DFT results

hydroxylated α-cristobalite SiO2(101) (single silanols, 4.9 OH/nm²), C atom (bonded to H, 2 C and Mg; one of 8 alike) of intact adsorbed Mg(EtCp)2, θ = 0.61 nm⁻²
functional: PBEsol ΔSCF on r²SCAN+rVV10 geometries
remark: its lab check passed, but had no case like this
C 1s XPS peak position on a binding-energy scale zeroed at the adsorbate-free surface's vacuum level and calibrated with one measured line: 288.79 eV